When B_C in TiTaC2 (titanium tantalum carbide) in R-3m (1 in 14) is calculated with PET-MAD-S 1.6 (machine-learned potential), the ΔE_sub is 0.54 eV.

We ran GGA-PBE on Se substituting for P in Al2NP in R-3m (1 in 7) and found that its ΔE_sub is 0.36 eV.